We ran HSE06 on a (101̄0) slab of AgBi₂Pt [P3̄m1] (11.5 Å thick film) (remark: doubtful: it includes the strain energy of another functional's geometry) and found that its surface energy σ is 0.60 J m⁻². When a (101) slab of Pd₃Sc₂Y [P4/mmm] (9.4 Å thick film) is calculated with optB88-vdW (remark: doubtful: it includes the strain energy of another functional's geometry), the surface energy σ is 1.62 J m⁻². We ran PBEsol on a (112̄0) slab of AsC₂SbTa₄ [P6̄m2] (5.0 Å thick film) and found that its surface energy σ is 2.31 J m⁻². When the (010) surface of Zr2Ta3Ge4 [P21/c] (3.5 Å film) is calculated with HSEsol (remark: doubtful: it includes the strain energy of another functional's geometry), the surface energy σ is 2.47 J m⁻². When the (10-10) surface of Pd5AgSn3 [P63/mcm] (13.7 Å film) is calculated with PBEsol, the surface energy σ is 1.09 J m⁻². When a (101̄0) slab of AlBaCu₂ [R3̄m] (12.3 Å thick film) is calculated with HSE06 (remark: doubtful: it includes the strain energy of another functional's geometry), the surface energy σ is 0.99 J m⁻². When a (112̄0) slab of CaOSZn [P6₃mc] (7.5 Å thick film) is calculated with HSEsol (remark: doubtful: it includes the strain energy of another functional's geometry), the surface energy σ is 0.80 J m⁻². We ran HSE06 on the (100) surface of Ti2Pd2Ag [P4/mbm] (14.8 Å film) (remark: doubtful: it includes the strain energy of another functional's geometry) and found that its surface energy σ is 1.95 J m⁻².